| compound | case | theory | central atom–ligand distance d(Y–N) [Å] | ∠N–Y–N [°] |
|---|---|---|---|---|
| gaseous Y(NCO)3 | name: tris(isocyanato)yttrium | ωB97X-D3(BJ) | 2.147 | 120 |